Simulation summary

[PBEsol] AlGaNi₂Rh₂Ti₂ [P4̄m2, tetragonal], neutral Al-on-Ga antisite (AlGa), 32-atom cell: density of states N(E) averaged over approximately E_F ± 0.4 eV = 0.849 states/eV per atom
[r2SCAN+SOC] HfTi7N8 [C2/m], Zr substituting for Ti (site 4 of 4), 1 in 21: density of states N(E) averaged over approximately E_F ± 0.4 eV = 0.410 states/eV per atom
[mBEEF] MoZrTi₂Te₈, two-dimensional crystal: density of states N(E) averaged over approximately E_F ± 0.4 eV = 0.328 states/eV per atom, spin polarization around the Fermi energy = 18.13 %, maximum atom-resolved spin moment = 1.987 Bohr magnetons
[PBEsol] AlHf₃CN [P3̄m1, trigonal], neutral Hf monovacancy (VHf) (next to 6 C), 48-atom cell: density of states N(E) averaged over approximately E_F ± 0.4 eV = 0.379 states/eV per atom
[r2SCAN] In₃Te₄ [R3̄m, rhombohedral]: density of states N(E) averaged over approximately E_F ± 0.4 eV = 0.221 states/eV per atom
[r2SCAN] Bi₄Ti₃Ca [Fmmm, orthorhombic]: density of states N(E) averaged over approximately E_F ± 0.4 eV = 0.454 states/eV per atom
[r2SCAN] Cu₃Pt [Pm3̄m, cubic], Cr replacing Pt (CrPt), 1 in 8 (remark: doubtful: the average over energy may be far from the value at the Fermi level itself, and can even change the other way): density of states N(E) averaged over approximately E_F ± 0.4 eV = 0.423 states/eV per atom
[r2SCAN] Pt2GeBi [Pbcm]: density of states N(E) averaged over approximately E_F ± 0.4 eV = 0.429 states/eV per atom
[r2SCAN] PbSr₂Ge₂ [Cmmm, orthorhombic], neutral Ge-on-Pb antisite (GePb), 30-atom cell: density of states N(E) averaged over approximately E_F ± 0.4 eV = 0.351 states/eV per atom
[PBEsol] rock-salt HfC [Fm3̄m, cubic], Au replacing Hf (AuHf), 1 in 16: density of states N(E) averaged over approximately E_F ± 0.4 eV = 0.187 states/eV per atom
[HSE06] MAX-phase GaV₂C, Al replacing vanadium (Al(V)), 1 in 16: density of states N(E) averaged over approximately E_F ± 0.4 eV = 0.382 states/eV per atom
[r2SCAN] Cu₃PdLa₂ [Fmmm, orthorhombic], neutral Pd monovacancy (VPd), 36-atom cell: density of states N(E) averaged over approximately E_F ± 0.4 eV = 0.610 states/eV per atom